Computed values

## orthorhombic Ba₂NiRhP₂ [#36]
r2SCAN results
bulk modulus: 73 GPa

## tetragonal ZnGa₂GeN₄ [#121]
r2SCAN results
bulk modulus: 192 GPa

## cubic ordered Hf₀.₂₅Ti₀.₇₅N [#221]
r2SCAN results
bulk modulus: 287 GPa

## tetragonal Nb₅Ge₂B [#140]
r2SCAN results
bulk modulus: 200 GPa

## Mo3Se4 [R-3]
r2SCAN results
bulk modulus: 31 GPa

## cubic Ti₇Nb₂N₉ [#225]
r2SCAN results
bulk modulus: 303 GPa

## monoclinic Ti₆Al₂Ge₄C₃ [#15]
r2SCAN results
bulk modulus: 137 GPa

## rhombohedral RbAl₆Si₂F₂₇ [#155]
r2SCAN results
bulk modulus: 44 GPa